First-principles data

SevenNet-l3i5 (machine-learned potential) run on orthorhombic auric oxide (Au2O3) (Fdd2, no. 43), (010) slab, film thickness 13.0 Å finished: surface energy γ = 0.84 J/m²
GGA-PBE run on Ti2ZnSn (Pmmm), (110) surface, 7.1 Å film finished: surface energy γ = 1.31 J/m²
GGA-PBE run on hexagonal Ta2CSe (P-6m2, no. 187), (11-20) slab, film thickness 7.9 Å finished: surface energy γ = 1.56 J/m²
GGA-PBE run on nickeline (nickel arsenide) (P63/mmc, no. 194), (11-20) slab, film thickness 3.6 Å finished: surface energy γ = 0.54 J/m²
rigid-ion Morse (force field) run on SiGeO4 (P-421m), (100) surface, 4.4 Å film finished: surface energy γ = 1.19 J/m²
WC run on galena (PbS) (Fm-3m), (001) surface, 11.9 Å film (remark: doubtful: it includes the strain energy of another functional's geometry) finished: surface energy γ = 0.31 J/m²
GGA-PBE run on wurtzite indium(III) arsenide, (11-20) slab, film thickness 6.5 Å finished: surface energy γ = 0.43 J/m²; vs experiment: InAs (F-43m): surface energy 0.43 J/m² (single crystal, (110) face, indentation)
PET-OMAD-S (machine-learned potential) run on orthorhombic PtSi (Pnma), (100) surface, 16.8 Å film finished: surface energy γ = 1.62 J/m²
GGA-PBEsol run on trigonal SrAl2Si2 (P-3m1, no. 164), (10-11) slab, film thickness 9.8 Å (remark: doubtful: it includes the strain energy of another functional's geometry) finished: surface energy γ = 0.99 J/m²
PET-OMat-S (machine-learned potential) run on hexagonal MoRu (P-6m2, no. 187), (11-20) slab, film thickness 8.2 Å finished: surface energy γ = 2.57 J/m²
MACE-MPA-0 (machine-learned potential) run on HfTiO4 (Pc), (010) surface, 4.9 Å film finished: surface energy γ = 0.65 J/m²
SCAN run on In2GaP3 (I-4m2), (100) surface, 10.1 Å film (remark: doubtful: it includes the strain energy of another functional's geometry) finished: surface energy γ = 0.78 J/m²